compound	system	method	remark	decadic logarithm of the uptake rate ratio r(Ru(0001))/r(SiO$_2$) at 250 °C	decadic logarithm of the uptake rate ratio r(Ru(0001))/r(SiO$_2$) at 400 °C	decadic logarithm of the uptake rate ratio r(Ru(0001))/r(SiO$_2$) at 550 °C
bare Ru(0001) versus amorphous SiO2 with 4.1 OH per nm²	initial uptake of MoCl5 after the inhibitor butanal (100 Pa; a layer with a one-molecule gap in each cell wherever it stays), precursor at 10 Pa	transition-state theory on optB88-vdW//r2SCAN+rVV10 (no better than guessing on published processes)	r2SCAN+rVV10 missed its lab check on sticking probabilities; first steps on ideal surfaces, not a film's selectivity; one patch of a glass that a learned potential made; the slab has a lower form; this approach missed its lab check on selectivity; uptake on Ru(0001) may be too high; uptake on SiO2 may be too low	0.0	0.4	1.0